With r2SCAN+rVV10, we obtain for C8H20Cl4N2Pb (#14) an electron effective mass m* of 0.63 m₀.

Calculations on KMnScF6 (#163) with r2SCAN+U yield a hull distance of 37 meV per atom and a calculated density of 2.81 g cm⁻³.